| crystal | symmetry | method | remark | top zone-centre optical mode [1/cm] |
|---|---|---|---|---|
| Ba4Pd2Au | No. 166 | PET-OMAD-S (machine-learned potential) | without LO-TO splitting | 84 |
| W3Se4 | No. 176 | GGA-PBEsol | without LO-TO splitting | 252 |
| TiMn2Cd | P4/mmm | GGA-PBEsol | doubtful; without LO-TO splitting | 262 |
| CoIrAgAl3 | No. 139 | GGA-PBEsol | without LO-TO splitting | 378 |
| Sr2CuGe | No. 160 | MACE-MPA-0 (machine-learned potential) | without LO-TO splitting | 151 |
| Y4N2STe2 | C2/m | PET-MAD-S 1.6 (machine-learned potential) | without LO-TO splitting | 635 |
| In5N2As2Sb | No. 160 | PET-MAD-S 1.6 (machine-learned potential) | without LO-TO splitting | 536 |
| C7H4I2O | No. 4 | rVV10 | without LO-TO splitting | 3119 |